Computed values

Crystal, Space group, Case, Functional, Remark, E_surf [J/m2]
FePd6Zn5 intermetallic, C2/m, "(100) slab, 13.0 Å thick", HISS, doubtful: it includes the strain energy of another functional's geometry, 1.30
cesium bromide CsBr2, I4/mmm, "(110) slab, 13.8 Å thick", MS1, doubtful: it includes the strain energy of another functional's geometry, 0.07
MgZn4Se4Te, Cm, "(010) surface, 4.1 Å film", r²SCAN, -, 0.33
hafnium titanium silicide HfTi2Si2, P4/mbm, "(101) slab, 7.5 Å thick", r2SCAN+SOC, doubtful: it includes the strain energy of another functional's geometry, 2.45
TaMo2CN2, P-6m2, "(11-20) slab, 8.7 Å thick", PBEsol, -, 3.16
Nb5In intermetallic, P4/mmm, "(110) slab, 4.8 Å thick", HSE06, doubtful: it includes the strain energy of another functional's geometry, 2.03
tin sulfide SnS, I4/m, "(100) slab, 5.5 Å thick", MS0, doubtful: it includes the strain energy of another functional's geometry, 0.07
Pd8Zn2Sb, C2/m, "(110) surface, 7.7 Å film", r2SCAN+SOC, doubtful: it includes the strain energy of another functional's geometry, 1.53
TiPd3Zn2, P4/mmm, "(110) surface, 8.1 Å film", HSE06, doubtful: it includes the strain energy of another functional's geometry, 1.56
LiCNS, Pnma, "(010) slab, 7.3 Å thick", r²SCAN, -, 0.13
Ti4Al3, P63/m, "(0001) surface, 4.5 Å film", EAM (force field), -, 1.08
Cu3Nb2O8, P-1, "(010) surface, 4.8 Å film", HSE06, not the ground state; doubtful: it includes the strain energy of another functional's geometry, 1.22